{"formula": "C-type Y2O3", "case": "O interstitial, charge -1, spin 1/2, about C1 symmetry, nucleus: Y with 7 O at 2.25 to 2.46 Å, 2.46 Å from the atom with the most spin", "xc": "DD-PBE0 on HSE06 geometries", "remark": "this charge is never the stable one; the isotropic part lacks core polarization", "A_iso(⁸⁹Y) [MHz]": -0.68, "⁸⁹Y dipolar hyperfine coupling constant T (A∥ = A_iso + 2T) [MHz]": -1.65}